First-principles data

Th diffusion along the coincidence interface of Ir(111) with Ti-terminated TiN(111), matched at 16:13 surface cells, rotated by 13.9°, TiN strained by 0.8% and 0.8% by RPBE (remark: the same calculation in r2SCAN missed its lab check; an idealized interface) → segregation energy relative to the most stable site in bulk Ir (negative = favourable) -0.63 eV
intergranular aluminum diffusion along the Σ3(112)[1-10] symmetrical tilt boundary in fcc iridium by RPBE (remark: the same calculation in r2SCAN missed its lab check) → segregation energy relative to the most stable site in bulk Ir (negative = favourable) -0.09 eV
Al diffusion along the coincidence interface of Ir(111) with Si-terminated 3C-SiC(111), matched at 4:3 surface cells, rotated by 30°, SiC strained by 1.9% and 1.9% by r²SCAN (remark: this method missed its lab check; an idealized interface) → segregation energy relative to the most stable site in bulk Ir (negative = favourable) -0.30 eV
Ge diffusion along the coincidence interface of Ir(111) with O-terminated α-quartz SiO2(0001), matched at 13:4 surface cells, rotated by 13.9°, SiO2 strained by -0.4% and -0.4% by GGA-PBEsol (remark: the same calculation in r2SCAN missed its lab check; an idealized interface; metastable, as the host can rebuild around the defect) → segregation energy relative to the most stable site in bulk Ir (negative = favourable) -1.75 eV
Cl diffusion along the coincidence interface of Ir(111) with N-terminated wurtzite AlN(000-1), domain-matched at 4:3 surface unit cells, 30° twist, AlN carrying strains of 1% and 1% by RPBE (remark: the same calculation in r2SCAN missed its lab check; an idealized interface) → segregation energy relative to the most stable site in bulk Ir (negative = favourable) -2.61 eV